First-principles data

We ran ωB97M-V//ωB97X-D3(BJ) on the gas-phase dissociative ionization e⁻ + SnCl2(OtBu) → SnCl2⁺ + OtBu + 2 e⁻ (remark: not checked against measurements) and found that its 0 K thermochemical limit for the reaction is 11.35 eV.

We ran B2GP-PLYP-D3(BJ)//ωB97X-D3(BJ) on the gas-phase dipolar dissociation RuH2(PF3)3 + e⁻ → RuH2(PF3)2⁺ (rearranged) + PF3⁻ + e⁻ (remark: not checked against measurements) and found that its 0 K thermochemical limit for the reaction is 10.74 eV.

When an In atom (neighbours O at 2.04, 2.08, 2.08 and 2.17 Å; nearest metal Zn at 3.04 Å; 2.03 Å from the defect) at an O vacancy (charge +1; the missing O was bonded to 3 In; nearest metals In at 1.8 Å, In at 2.0 Å, In at 2.2 Å, In at 3.6 Å and In at 3.6 Å) in amorphous In-Zn oxide (In:Zn = 5:1) is calculated with LAK on r2SCAN geometries (remark: a learned potential made the glass; this form is never the stable one in HSE06), the site-projected s spin magnetisation (PAW sphere) is 0.005 electrons, the p-orbital spin population in the atom's PAW sphere is 0.011 electrons and the net spin of d character in the atom's projector augmented-wave sphere is 0.012 electrons.

When the SiF3(NH3) + F⁺ + 2e⁻ channel in the electron ionization of gas-phase SiF4(NH3) is calculated with ωB97M-V//ωB97X-D3(BJ) (remark: not checked against measurements), the 0 K thermochemical limit for the reaction is 24.31 eV.

When the gas-phase ion-pair formation e⁻ + InH2(NH3) → InH(NH3)⁺ + H⁻ + e⁻ is calculated with r2SCAN-D4//ωB97X-D3(BJ) (remark: not checked against measurements), the 0 K thermochemical limit for the reaction is 7.88 eV.

We ran ωB97M-V//ωB97X-D3(BJ) on the gas-phase dissociative electron attachment e⁻ + Ta(NtBu)Cl → TaCl + NtBu⁻ (remark: not checked against measurements; includes a large, rough spin-orbit shift; spin-contaminated; a ground state's spin is unsure) and found that its 0 K thermochemical limit for the reaction is 5.48 eV.

When the ligand transfer O* + SOCl2 → O-SOCl* + Cl*, which hands Cl to a top Y atom (originally bonded to 5 O) on clean bixbyite Y2O3(111) (1.94 nm² surface cell) is calculated with RPBE//r2SCAN+rVV10 (remark: not checked against measurements), the adsorption energy of the reactant in the initial state, negative when bound is -0.36 eV and the reaction energy relative to the separated reactants is -0.54 eV.

We ran HSE06 + one-dimensional multiphonon theory on Te incorporated on the O sublattice in monoclinic HfO2 (O site, CN = 3 (Hf), d_avg = 2.08 Å, M = 0 μB (q = +2), 1 μB (q = +1)) (remark: it has rearranged away from the named sites; one charge is never the lowest (negative U); the host also self-traps holes; depends on where the coupling is taken; such values missed their lab check badly, and real capture can be far faster) and found that its direct multiphonon hole capture cross-section at room temperature, charge state +1 is 7e-23 cm², its direct multiphonon hole capture cross-section at 450 K, charge state +1 is 1.8e-21 cm², its nonradiative hole capture coefficient at room temperature, direct multiphonon emission, for a centre initially in charge state +1 is 4.6e-16 cm³/s and its activation energy of the hole capture cross section near 300 K for charge state +1 is 0.20 eV.

We ran a mean-field microkinetic model on RPBE//rev-vdW-DF2 (worse than guessing on published processes) on the Mo(PF3)6/O2 thermal ALD process for Mo on Mo(110) (doses: 10 Pa for 2 s then 100 Pa for 10 s, with 5 s purges) (remark: this model missed its lab check; saturation is unsure, as dense layers rebuild the surface; no growth of Mo, with solid Mo4O11 favoured; that may be false, as this functional puts deposition too far uphill) and found that its net GPC (Mo, 100 °C) is 0.00 atoms/nm², its net GPC (Mo, 200 °C) is 0.00 atoms/nm², its net GPC (Mo, 300 °C) is 0.00 atoms/nm² and its net GPC (Mo, 400 °C) is 0.00 atoms/nm².

When a Zn atom (bonded to 4 O; 3.97 Å from the defect) (the higher in coupling of 2 such) at an O vacancy holding one H (charge -1; as H on metal; the missing O was bonded to 2 Ga and 1 Zn; nearest metals Ga at 1.6 Å, Ga at 1.7 Å, Zn at 2.1 Å, Zn at 2.6 Å and Zn at 3.5 Å) in amorphous Ga-Zn oxide (Ga:Zn = 1:2) is calculated with LAK on r2SCAN geometries (remark: such values missed their lab check; a learned potential made the glass; metals trap two of the electrons, and in HSE06 such forms are almost never as stable as charge +1), the C_Q(⁶⁷Zn) is 30.8 MHz.

We ran r2SCAN+rVV10 on 5-atom Co cluster on the TiN(111) surface terminated with a monolayer of F substituting for the next N layer (remark: an idealized termination; this method missed its lab check; reactions weren't searched for, so a lower one may exist) and found that its energy difference E(surface bonds broken) − E(lowest intact form) is -2.10 eV.

We ran scalar-relativistic PBE0 on a pair of neutral Ga and Rb atoms in vacuum (lowest state found, head-on (180° c.m. scattering), c.m. energies) (remark: not checked against measurements) and found that its closest-approach distance at 1000 eV is 0.607 Å and its closest-approach distance at 3000 eV is 0.4223 Å.